Computed values

intermetallic IrPdZnSn (space group I4̄m2), (1 0 0) facet, slab thickness = 10.3 Å; r2SCAN+SOC (remark: doubtful: it includes the strain energy of another functional's geometry); surface energy: 1.23 J/m²
MoPt5Cu4 (space group P4/mmm), (101) surface, 5.4 Å film; AM05 (remark: doubtful: it includes the strain energy of another functional's geometry); surface energy: 2.37 J/m²
RbK5As2 (space group P3m1), (11-20) surface, 14.4 Å film; PET-OMAD-S (machine-learned potential); surface energy: 0.23 J/m²
intermetallic Sc₃Zr (space group P6̄m2), (112̄0) facet, slab thickness = 6.5 Å; r²SCAN; surface energy: 1.38 J/m²
Hf2GaN (space group R-3m), (11-20) surface, 6.4 Å film; BLYP (remark: doubtful: it includes the strain energy of another functional's geometry); surface energy: 1.51 J/m²
MgZnO2 (space group P-4m2), (100) surface, 14.6 Å film; OFR2 (remark: doubtful: it includes the strain energy of another functional's geometry); surface energy: 1.30 J/m²
BaTiBi3 (space group P63/mmc), (10-10) surface, 6.5 Å film; HSE (remark: doubtful: it includes the strain energy of another functional's geometry); surface energy: 0.27 J/m²
intermetallic Au₇Cu₂ (space group P6̄2m), (101̄0) facet, slab thickness = 6.7 Å; vdW-DF-cx (remark: doubtful: it includes the strain energy of another functional's geometry); surface energy: 1.61 J/m²
cesium bismuth fluoride Cs₂BiF₆ (space group Fm3̄m), (1 1 0) facet, slab thickness = 9.9 Å; HSE (remark: doubtful: it includes the strain energy of another functional's geometry); surface energy: 0.00 J/m²
titanium rhodium arsenide TiRhAs (space group F4̄3m), (1 1 0) facet, slab thickness = 6.2 Å; MS2 (remark: doubtful: it includes the strain energy of another functional's geometry); surface energy: 1.93 J/m²
intermetallic AgCuZn₂ (space group R3̄m), (112̄0) facet, slab thickness = 5.5 Å; GGA-PBEsol; surface energy: 1.19 J/m²
intermetallic V₂Mo₅ (space group C2/m), (0 0 1) facet, slab thickness = 13.6 Å; GGA-PBEsol; surface energy: 3.57 J/m²
sodium gallium germanide Na₅GaGe₂ (space group P2₁/m), (0 0 1) facet, slab thickness = 8.1 Å; r²SCAN; surface energy: 0.31 J/m²
MgYPt4Al2 (space group R-3m), (11-20) surface, 6.4 Å film; HSE (remark: doubtful: it includes the strain energy of another functional's geometry); surface energy: 1.44 J/m²
radium beryllium phosphide RaBe₂P₂ (space group I4/mmm), (1 0 0) facet, slab thickness = 7.5 Å; BEEF-vdW (remark: doubtful: it includes the strain energy of another functional's geometry); surface energy: 0.73 J/m²
intermetallic TiPd₃Zn₂ (space group P4/mmm), (1 1 0) facet, slab thickness = 8.1 Å; HSE03 (remark: doubtful: it includes the strain energy of another functional's geometry); surface energy: 1.54 J/m²